PBEsol run on α-quartz SiO2(0001) with 9.7 geminal silanols per nm², band of the umbrella of CH3 bonded to Si (3 modes per cell) at the reacting site after the step O-H* + SiMe3(NMe2) → O-SiMe3* + HNMe2, slab model with a cell area of 1.4 nm² (remark: not checked against measurements; the product may have lower forms) finished: IIR per cell (E ⊥ surface) = 19 km/mol
r2SCAN+rVV10 run on carbon-doped oxide (SiCOH) with one CH3 per Si (amorphous Si22C22O33H66 model), reaction Si-O + CH3OH → Si-OCH3 + H-O of one molecule with one Si-O bond, single site chosen for a low-energy transition state: bond length 1.64 Å, Si under attack with 3 O and 1 C neighbors, departing O with 2 Si neighbors and a bond angle of 127° (remark: the glass is a bond-switching model) finished: change in zero-point energy on forming the prereaction complex from the gas-phase molecule and the empty glass = 0.04 eV, ZPE correction to the TS energy (relative to the gas-phase molecule and the empty glass) = -0.02 eV, ΔZPE of reaction (vs. free molecule + bare glass) = 0.05 eV
r2SCAN on r2SCAN+rVV10 geometries run on hydroxylated wurtzite ZnO(0001) (5.6 bridging OH/nm²), O atom (bonded to 2 H, and to Zn of the surface; donating 2 H bonds to O) of intact adsorbed H2O, surface concentration Γ = 0.92 nm⁻² (remark: the slab has an unscreened polarization field; a bond of the surface opens) finished: Bader charge on O in the ground state = -1.35 e, Q_Bader of O (final state, incl. core-hole charge) = -0.84 e, number of electrons gained by the adsorbate on core-hole formation from Bader analysis, which overestimates the charge transfer = 0.28
HSE06 on r2SCAN+rVV10 geometries run on (Li, Si) co-doped layered hexagonal GaN with 4.17% Li and 8.33% Si on the cation sites, layers held flat, no applied stress, one SQS realization with cell contents Ga42Si4Li2N48 (remark: this method missed its lab check) finished: theoretical VBM–CBM gap (counting any defect levels) = 2.67 eV
r2SCAN+rVV10 run on OH-covered amorphous InGaZnO4 (6.9 nm⁻²), etch step *Zn + *OH + HF(g) → *Zn-F + H2O(g) (HF turning OH into H2O, with its F going to Zn), in-plane supercell area: 1.16 nm2 (remark: one patch of a glass that a learned potential made; the saddle covers only part of the step; the surface is metastable, as it has a lower form) finished: Zn-F separation at the saddle point (bond formed in the reaction) = 4.63 Å, O-H separation at the saddle point (bond formed in the reaction) = 1.19 Å, r(F-H) at the TS, bond broken = 1.16 Å, r(O-In) at the TS, bond broken = 2.11 Å, r(O-Zn) at the TS, bond broken = 3.37 Å, lower bound for the TS imaginary mode (magnitude) = 67 cm-1
optB88-vdW//rev-vdW-DF2 run on dissociation of one N(CH3)2 ligand from adsorbed Mo((CH3)3CN)2(N(CH3)2)2, giving Mo((CH3)3CN)2(N(CH3)2)* and N(CH3)2*, on Mo(110) at a CH3 precoverage of 5.7 nm⁻², periodic surface cell of 1.75 square nanometres (remark: the same calculation in rev-vdW-DF2 missed its lab check on clean surfaces' barriers; the saddle has no imaginary mode on a rigid slab; getting through the layer probably has a higher barrier) finished: activation barrier relative to the adsorbed reactant = 0.58 eV, energy of the activated complex relative to the reactant in the gas phase = -0.55 eV
HSE06 run on rhombohedral perovskite LaAlO3, N_i (remark: a lower state may be missing; the guest may have taken a host atom's site; a further charge may be stable; this method missed its lab check) finished: lowest stable net charge = -3 e
r2SCAN+rVV10 run on Si dangling bond with two Si and one O back bonds near the Si(001)/HfSiO4 interface, 0.6 Å into the Si from interface 2, the lower (001) face of Si against HfSiO4, total charge 0, reaction: Si-H + H′2 → Si-H′ + HH′ (remark: one path at one site in one model; the same calculation in HSE06 missed its lab check) finished: forward reaction barrier = 2.04 eV, reverse activation energy = 2.04 eV, energy of the final state relative to the initial state = -0.01 eV
TASK on r2SCAN+rVV10 geometries run on 2H-MoS2 (P63/mmc) with Cl on 6.25% of the S sites (2.3×10²¹ cm⁻³), bulk layered crystal, periodic array of neutral dopants, at the undoped r2SCAN+rVV10 lattice, site symmetry 3m, no spin-orbit coupling (remark: not checked against measurements; another form is close in energy, and other methods may prefer it; its carriers are neither clearly free nor bound) finished: mag. moment/dopant = 0.82 μ_B, local magnetic moment of Cl = 0.05 μ_B, moment carried by the atoms neighbouring chlorine = 0.89 μ_B
PBEsol with a finer k-mesh on r2SCAN+rVV10 geometries run on a shorted capacitor of monoclinic (P21/c) HfO2 (001) between Ta-ended TaN(111) electrodes, 8 cation planes thick, clamped to the polar phase's lattice, twofold axis a along the polar phase's long axis, rock-salt TaN strained to fit the film, abrupt single-domain model (remark: not checked against measurements; an electrode reconstructed in the reference capacitor) finished: total energy referenced to the corresponding polar-phase capacitor = -17 meV per formula unit
r2SCAN molecular dynamics run on Si(100)-(2×1), with one H on each dimer atom, then modified (H replaced by I: 1.7 per nm²), recoil ejection of I from the surface, kick along the outward normal to the I atom, which has 1 I-Si bond to the surface and is outermost, 1.18 nm² cell at 0 K, one trajectory after a recoil of 4.348 eV finished: atomic-sphere-projected spin magnetic moment of the iodine at 20.59 fs into the trajectory = 0.00 μ_B, atomic-sphere-projected spin magnetic moment of the iodine at 42.59 fs into the trajectory = 0.00 μ_B, atomic-sphere-projected spin magnetic moment of the iodine at 71.19 fs into the trajectory = 0.00 μ_B, atomic-sphere-projected spin magnetic moment of the iodine at 104.19 fs into the trajectory = 0.00 μ_B, atomic-sphere-projected spin magnetic moment of the iodine at 150.39 fs into the trajectory = 0.39 μ_B
r2SCAN on HSE06 geometries run on 3C-SiC [F-43m], Cu on Si's site, 3C polytype, charge -1, spin 1, about C3v symmetry, nucleus: C with 4 Si at 1.87 to 1.90 Å, 4.8 Å from the atom with the most spin, mean of 3 alike (remark: in a test radical the isotropic part was over 25% off the all-electron value) finished: A_iso(¹³C) = 3.07 MHz, anisotropic ¹³C HFC A_aniso (A∥ = A_iso + 2A_aniso) = 1.13 MHz
rev-vdW-DF2 run on the transition state for diffusion of B into the Si/Ti-terminated C54-TiSi2(131) surface, axes a < b < c, 1.4 B atoms/nm², between its most stable site on the surface and that up to 2.15 Å deep (remark: the saddle leads to a state with a displaced host atom) finished: height h of B above the top atoms of the bare surface = -1.23 Å, d_min(B–Si) = 2.02 Å, d_min(B–Ti) = 2.31 Å, net charge on boron (Bader partitioning) = -1.51 e
transition-state theory on RPBE with r2SCAN+rVV10's prefactor run on individual F atom on the (100) surface of Rh (remark: the same calculation in r2SCAN+rVV10 missed its lab check on barriers) finished: k_hop per path along the easiest direction (T = 25 °C) = 6.6e+09 s⁻¹, k_hop per path along the easiest direction (T = 100 °C) = 2.6e+10 s⁻¹, k_hop per path along the easiest direction (T = 250 °C) = 1.3e+11 s⁻¹, k_hop per path along the easiest direction (T = 400 °C) = 3.2e+11 s⁻¹
rev-vdW-DF2 run on gaseous Os(C14H20Si2) (C14H20Si2 has SMILES C[Si](C)(c1ccc[cH-]1)[Si](C)(C)[c-]1cccc1), from the solid, SG P21/c, 4 formula units in the primitive cell finished: molecular dipole moment = 0.05 D, ⟨Os–C⟩ = 2.197 Å
r²SCAN run on C1 Ta1 [No. 225], In interstitial migration (remark: not checked against measurements) finished: barrier to long-range 3D migration = 3.22 eV, solution energy at the highest saddle point, relative to bulk In = 16.13 eV, relative energy of the true interstitial configuration, referenced to the most stable configuration with the atom on a host site = 1.66 eV, migration barrier for purely interstitial diffusion, without occupying a host lattice site = 1.56 eV